Computed values

1. amorphous In-Ga-Zn oxide (In:Ga:Zn = 1:4:1), O atom (bonded to 2 Ga and 1 Zn; 3.90 Å from the defect) at interstitial H (charge -1; as a hydroxyl; nearest metals Ga at 2.3 Å, Ga at 2.4 Å, Ga at 2.6 Å, Ga at 2.7 Å and Ga at 2.8 Å): r²SCAN (remark: not checked against measurements; a learned potential made the glass; metals trap two of the electrons, and in HSE06 such forms are almost never as stable as charge +1; includes a lasting rearrangement of the glass; without the cell's charged background, about 0.2 eV higher per unit of positive charge; with the core hole its sign may differ) O 1s XPS binding energy shift (initial-state approximation) referenced to the mean of all O sites in the defect-free film 0.27 eV, initial-state O 1s core-level binding energy shift relative to the same atom in the defect-free structure 0.18 eV
2. a-In–Ga–Zn–O with cation ratio In:Ga:Zn = 3:2:1, O atom (bonded to 2 In and 1 Ga; 3.37 Å from the defect) at an O vacancy holding two H (charge 0; as two H on metals; the missing O was bonded to 1 In, 1 Ga and 1 Zn; nearest metals Ga at 1.8 Å, Zn at 1.9 Å, In at 2.2 Å, Ga at 3.2 Å and Ga at 3.5 Å): r²SCAN (remark: not checked against measurements; a learned potential made the glass; with the core hole its sign may differ) O 1s XPS binding energy shift (initial-state approximation) referenced to the mean of all O sites in the defect-free film 0.19 eV, initial-state O 1s core-level binding energy shift relative to the same atom in the defect-free structure 0.17 eV
3. a-In–Ga–Zn–O with cation ratio In:Ga:Zn = 1:3:2, O atom (bonded to 3 Ga; 2.44 Å from the defect) at an O vacancy (charge 0; the missing O was bonded to 1 Ga and 3 Zn; nearest metals Zn at 1.2 Å, Ga at 1.4 Å, Zn at 3.0 Å, Zn at 3.2 Å and Ga at 3.2 Å): r²SCAN (remark: not checked against measurements; a learned potential made the glass; includes a lasting rearrangement of the glass; with the core hole its sign may differ) O 1s XPS binding energy shift (initial-state approximation) referenced to the mean of all O sites in the defect-free film -0.06 eV, initial-state O 1s core-level binding energy shift relative to the same atom in the defect-free structure 0.30 eV
4. amorphous In-Zn oxide (In:Zn = 2:1), O atom (bonded to 4 In and 1 Zn; 3.18 Å from the defect) at an O vacancy with one H 2.8 Å away (charge -1; as H on metal; the missing O was bonded to 3 In; the metals nearest to the vacant site are In at 1.4 Å, Zn at 2.0 Å, Zn at 2.4 Å, In at 2.5 Å and Zn at 3.2 Å): r²SCAN (remark: not checked against measurements; a learned potential made the glass; the structure isn't a minimum in HSE06; it may ionize in a larger cell; metals trap two of the electrons, and in HSE06 such forms are almost never as stable as charge +1; without the cell's charged background, about 0.2 eV higher per unit of positive charge; with the core hole its sign may differ) O 1s XPS binding energy shift (initial-state approximation) referenced to the mean of all O sites in the defect-free film 0.14 eV, initial-state O 1s core-level binding energy shift relative to the same atom in the defect-free structure 0.07 eV
5. amorphous In-Ga oxide (In:Ga = 1:1), O atom (bonded to 3 In; 2.74 Å from the defect) at an O vacancy with one H 3.4 Å away (charge -1; as H on metal; the missing O was bonded to 3 In and 1 Ga; the metals nearest to the vacant site are In at 1.5 Å, In at 2.0 Å, Ga at 2.2 Å, In at 3.3 Å and Ga at 3.6 Å): r²SCAN (remark: not checked against measurements; a learned potential made the glass; metals trap two of the electrons, and in HSE06 such forms are almost never as stable as charge +1; without the cell's charged background, about 0.2 eV higher per unit of positive charge; with the core hole its sign may differ) O 1s XPS binding energy shift (initial-state approximation) referenced to the mean of all O sites in the defect-free film -0.16 eV, initial-state O 1s core-level binding energy shift relative to the same atom in the defect-free structure -0.34 eV
6. non-crystalline In-Zn oxide of metal composition In:Zn = 5:1, O atom (bonded to 4 In; 2.91 Å from the defect) at an O vacancy (charge 0; the missing O was bonded to 3 In; nearest metals In at 2.3 Å, In at 2.3 Å, In at 2.4 Å, In at 2.8 Å and In at 3.2 Å): r²SCAN (remark: not checked against measurements; a learned potential made the glass; with the core hole its sign may differ) O 1s XPS binding energy shift (initial-state approximation) referenced to the mean of all O sites in the defect-free film 0.08 eV, initial-state O 1s core-level binding energy shift relative to the same atom in the defect-free structure -0.03 eV
7. non-crystalline In-Ga oxide of metal composition In:Ga = 1:5, O atom (of a hydroxyl; neighbours Ga at 1.97 Å (which has 5 O), Ga at 2.09 Å (5 O), Ga at 2.25 Å (5 O); H at 0.964 Å; 0.96 Å from the defect) at interstitial H (charge -1; as a hydroxyl; nearest metals Ga at 2.6 Å, Ga at 2.6 Å, Ga at 2.8 Å, Ga at 2.8 Å and In at 3.0 Å): r²SCAN (remark: not checked against measurements; a learned potential made the glass; the structure isn't a minimum in HSE06; metals trap two of the electrons, and in HSE06 such forms are almost never as stable as charge +1; includes a lasting rearrangement of the glass; without the cell's charged background, about 0.2 eV higher per unit of positive charge; with the core hole its sign may differ) O 1s XPS binding energy shift (initial-state approximation) referenced to the mean of all O sites in the defect-free film 0.94 eV, initial-state O 1s core-level binding energy shift relative to the same atom in the defect-free structure 1.60 eV
8. non-crystalline In-Ga oxide of metal composition In:Ga = 1:2, O atom (bonded to 3 Ga; 2.96 Å from the defect) at an O vacancy holding one H (charge +1; as H on metal; the missing O was bonded to 1 In and 2 Ga; nearest metals Ga at 1.7 Å, In at 2.2 Å, Ga at 2.4 Å, In at 3.2 Å and Ga at 3.6 Å): r²SCAN (remark: not checked against measurements; a learned potential made the glass; without the cell's charged background, about 0.2 eV higher per unit of positive charge; with the core hole its sign may differ) O 1s XPS binding energy shift (initial-state approximation) referenced to the mean of all O sites in the defect-free film -0.04 eV, initial-state O 1s core-level binding energy shift relative to the same atom in the defect-free structure 0.10 eV